DFT results

HSE06+D3(BJ) predicts that an ultrathin sheet of Sb2S2Te (space group R3m) (2 layers) (remark: doubtful) has an electron affinity of 3.96 eV.